DFT results

Ta2Mo2S5Se3 (space group Pm), -1% biaxial strain in the (001) plane / PBE+D3(BJ) / unit-cell edge length a: 5.616 angstrom / cell parameter along the b axis: 3.245 angstrom / unit-cell parameter c: 12.28 angstrom / volumetric mass density: 7.056 g/cm^3 / mean nearest-neighbour (NN) spacing: 2.450 angstrom / shortest Mo nearest-neighbour distance: 2.411 angstrom
Sr3Ni4Ga4 (space group I-43m) / PBE / unit-cell edge length a: 7.589 angstrom
GeSi2C2Sn (space group P3m1, no. 156), +3.6% equibiaxial strain in (0001) / PBEsol / unit-cell edge length a: 3.614 angstrom / unit-cell parameter c: 8.626 angstrom / volumetric mass density: 4.622 g/cm^3 / mean nearest-neighbour (NN) spacing: 2.006 angstrom / shortest Si nearest-neighbour distance: 1.863 angstrom / maximum first-shell Si–neighbour separation r_max: 2.157 angstrom
MgZn4S4Se (space group R3m, no. 160), +3% axial strain in the [0001] direction / PBE / unit-cell edge length a: 3.888 angstrom / unit-cell parameter c: 49.83 angstrom / volumetric mass density: 3.765 g/cm^3 / mean nearest-neighbour (NN) spacing: 2.414 angstrom / shortest Mg nearest-neighbour distance: 2.513 angstrom / maximum first-shell Mg–neighbour separation r_max: 2.516 angstrom
MoReSe4, free-standing 2D crystal / PBE / unit-cell edge length a: 3.250 angstrom / cell parameter along the b axis: 5.788 angstrom / mean nearest-neighbour (NN) spacing: 2.526 angstrom / distance between the outermost atomic planes: 3.577 angstrom
SrFeCO2 (space group P4/mmm) / PBEsol / unit-cell edge length a: 3.988 angstrom / unit-cell parameter c: 3.617 angstrom / volumetric mass density: 5.413 g/cm^3 / mean nearest-neighbour (NN) spacing: 2.059 angstrom / shortest Sr nearest-neighbour distance: 2.692 angstrom / maximum first-shell Sr–neighbour separation r_max: 2.820 angstrom
Al2NAs (space group Pmn2_1, no. 31), +2% axial strain in the [100] direction / LDA / unit-cell edge length a: 3.514 angstrom / cell parameter along the b axis: 7.360 angstrom / unit-cell parameter c: 4.676 angstrom / volumetric mass density: 3.924 g/cm^3 / mean nearest-neighbour (NN) spacing: 2.021 angstrom / shortest Al nearest-neighbour distance: 1.901 angstrom
Al3B5N8 (space group Amm2, no. 38), at p = 6 GPa / r2SCAN+D3(BJ) / unit-cell edge length a: 2.630 angstrom / cell parameter along the b axis: 12.21 angstrom / unit-cell parameter c: 9.539 angstrom / volumetric mass density: 2.680 g/cm^3 / mean nearest-neighbour (NN) spacing: 1.503 angstrom / shortest B nearest-neighbour distance: 1.417 angstrom